DFT results

Crystal; Space group; Method; Shear modulus [GPa]; Young's modulus [GPa]
cubic Zr3Al2O; P4_132, #213; r²SCAN; 92; 227
tetragonal Ag2MnSnS4; I-4, #82; r²SCAN; 14; 39
tetragonal ordered Ta0.625Nb0.375; P4/mmm, #123; r²SCAN; 52; 144
tetragonal ZrTiN; I4_1md, #109; r²SCAN; 96.5; 244
orthorhombic Cr2B3; Cmcm, #63; DFT-LDA; 219; 540
Aurivillius-phase Bi2W2O9; Pbcn, #60; r²SCAN; 52; 125
orthorhombic HgCd2Se3; Imm2, #44; r2SCAN+rVV10; 14; 38
PrPd4Ag; F-43m; r²SCAN; 47; 126
tetragonal Ti2MoCu; P4/mmm, #123; r²SCAN; 39; 107
monoclinic InAsO4 (indium(III) arsenate); P2_1/c, #14; r²SCAN; 105; 268
orthorhombic PtVO4; Cmmm, #65; r2SCAN+U; 113; 297
Au3In2Ga; Cmcm; r²SCAN; 18; 51
orthorhombic Ba2YMn3O7; Pmmm, #47; GGA-PBEsol; 75; 190
orthorhombic NbMo5; Cmmm, #65; r2SCAN+rVV10; 117; 306
orthorhombic PrNiIn4; Cmcm, #63; r²SCAN; 36; 92
orthorhombic K2SiAs2; Ibam, #72; r²SCAN; 12; 31
monoclinic La4OsSi; P2_1/m, #11; r²SCAN; 19; 51
monoclinic ZnMnSi2O6; P2_1/c, #14; r2SCAN+U; 52; 132
Ba3Mo2O8; C2; r2SCAN+U; 25; 65
rhombohedral TiMo4; R-3m, #166; r²SCAN; 99; 261
orthorhombic CaPdGa; Pnma, #62; r²SCAN; 15; 42
Tm3Sb5O12; I-43m; r²SCAN; 49; 122
tetragonal Sr3AlO4F; I4/mcm, #140; r²SCAN; 61; 153
trigonal AlSiTe3; P-31m, #162; r2SCAN+D4; 17; 43